Q: What does r2SCAN0 give for Cr2 K3 P3 S12 in P2<sub>1</sub>/c (remark: it relaxed far from the starting structure)?
A: The E<sub>f</sub> is -0.97 eV per atom.